Simulation summary

Within mBJ, monoclinic strontium magnesium oxide (SrMg$_{4}$O$_{5}$) (C2/m) (+3% biaxial strain in the (001) plane) is found to have a computed band gap of 5.47 eV.
tetragonal lanthanum lithium aluminum germanide (La$_{2}$Li$_{3}$AlGe$_{4}$) (P$\bar{4}$m2) was studied in SCAN (remark: doubtful: it includes the strain energy of another functional's geometry), where its formation energy per atom equals -0.69 eV atom⁻¹.
Within PBEsol+D3(BJ), monoclinic C$_{2}$H$_{8}$MgN$_{2}$O$_{4}$S$_{2}$ (P2$_{1}$/c) (at 8 GPa) is found to have a computed lowest direct band-gap energy E$_{dir}$ of 3.741 eV.
Within rVV10, orthorhombic C$_{12}$H$_{4}$N$_{4}$S$_{3}$ (Pna2$_{1}$) (at 3 GPa) is found to have a lowest optical phonon frequency at Γ (imaginary shown as negative) of 29.27 cm^-1.
orthorhombic zirconium tungsten germanide (Zr$_{2}$WGe$_{6}$) (C222) was studied in DFT (LDA), where its density of states N(E) averaged over approximately E$_{F}$ ± 0.2 eV equals 0.260 states/eV per atom.
andalusite (Al$_{2}$O$_{5}$Si) was studied in DFT-r2SCAN, where its largest Si–ligand distance in the first coordination shell equals 1.644 Å.
tetragonal lithium barium niobium oxide (Li$_{2}$BaNb$_{2}$O$_{7}$) (I4/mmm) was studied in TPSS (remark: doubtful: it includes the strain energy of another functional's geometry), where its formation energy per atom equals -2.60 eV atom⁻¹.
Br$_{6}$In$_{2}$W (Fm$\bar{3}$m) was studied in DFT (LDA), where its volume equals 26.9 Å³/atom.
rhombohedral AgIn$_{2}$Bi intermetallic (R3m) was studied in DFT-HSE06 (remark: doubtful: it includes the strain energy of another functional's geometry), where its formation energy per atom equals 0.05 eV atom⁻¹.
Within rev-vdW-DF2, trigonal zinc aluminum telluride (Zn$_{2}$Al$_{2}$Te$_{5}$) (P$\bar{3}$m1) is found to have a computed band gap of 0.00 eV.
Within DFT-PBEsol, monoclinic platinum gold selenide (PtAuSe$_{2}$) (P2/m) is found to have a density of states N(E) averaged over approximately E$_{F}$ ± 0.2 eV of 0.267 states/eV per atom.
Within DFT-PBEsol, Ru3MoN2 (P3m1) is found to have a formation energy per atom of 0.29 eV atom⁻¹.
monoclinic indium gallium arsenide (In$_{2}$GaAs$_{3}$) (C2/m) was studied in DFT-PBEsol, where its unit-cell parameter a equals 5.670 Å, its lattice constant b equals 5.543 Å, its lattice constant c equals 16.64 Å, its volumetric mass density equals 6.658 g cm⁻³, its mean nearest-neighbor separation equals 2.659 Å and its interaxial angle β in the conventional cell equals 90.85 °.
orthorhombic lanthanum vanadite (Imma) was studied in DFT-PBEsol, where its net magnetic moment μ equals 0.40 μ_B/atom.
orthorhombic palladium silver selenide (PdAg$_{2}$Se) (Cmcm) (-0.75% biaxial strain in the (001) plane) was studied in DFT (LDA), where its density of states N(E) averaged over approximately E$_{F}$ ± 0.2 eV equals 0.135 states/eV per atom.
orthorhombic iron aluminum silicide (Fe$_{3}$Al$_{2}$Si$_{4}$) (Cmcm) was studied in DFT-HSE06, where its formation energy per atom equals -0.02 eV atom⁻¹.
Within HSE12s+SOC, delta-molybdenum mononitride (P6$_{3}$mc) is found to have a computed band gap of 0.00 eV. In experiments on it, the band gap is 0 eV (hexagonal, ordered, a metal, no gap).
Within DFT-PBEsol, Na2Li2RhO4 (C2/m) is found to have a density of states N(E) averaged over approximately E$_{F}$ ± 0.2 eV of 0.388 states/eV per atom, a spin polarisation near the Fermi level of -88.87 % and a max. atomic spin moment m$_{s}$ of 0.539 Bohr magnetons.
Within r²SCAN+rVV10, Fr2PtF5 (P4/mmm) (remark: doubtful: it includes the strain energy of another functional's geometry) is found to have a formation energy per atom of -2.31 eV atom⁻¹.
Within HSE06+BSE, monoclinic C$_{7}$H$_{6}$N$_{2}$ (P2$_{1}$) (at 1.5 GPa) is found to have an electron–hole binding energy of the lowest direct excitonic state of 1.152 eV, a first bright exciton energy E$_{X}$ of 3.260 eV and a 589 nm refractive index with excitonic contributions included of 2.011.
Within TM, tetragonal ordered InP$_{0.25}$As$_{0.5}$Sb$_{0.25}$ (P$\bar{4}$m2) is found to have a formation energy per atom of -0.11 eV atom⁻¹.
Within DFT-PBEsol, WIrCoCu (F-43m) (remark: without LO-TO splitting) is found to have a highest Γ-point phonon frequency of 222 cm^-1.
monoclinic barium hafnium bismuth oxide (BaHfBi$_{2}$O$_{8}$) (C2/m) was studied in LAK, where its computed band gap equals 1.15 eV.
trigonal Sr$_{2}$CN$_{2}$H$_{2}$ (P$\bar{3}$m1) was studied in DFT-PBEsol, where its formation energy per atom equals -0.76 eV atom⁻¹.